compound  space group  theory  result
Hg8SSe3Te4  C2/m  PET-MAD-S 1.6 (machine-learned potential)  formation energy per atom -0.07 eV atom⁻¹
2H delafossite AuAlO2  -  PBE  atomic volume 11.5 Å³ per atom